According to GGA-PBE, Cr2 Li1 Mo1 O6 (space group No. 1) has a computed band gap of 0.3 eV.

According to r2SCAN meta-GGA, As2 Cu1 Na1 O6 (space group No. 146) has a net magnetic moment of 0.0 μB/atom.

According to HSEsol, Ba2 O6 Sn1 Zr1 (space group No. 123) has a volume of 14 Å³/atom.

At the r2SCAN+rVV10 level, Au4 Te3 Tl3 (space group No. 2) shows a density of 10.38 g/cm³, an energy above competing phases of 19 meV/atom, a cohesive energy of 3.15 eV/atom and a states at Fermi level of 0.20 per eV per atom.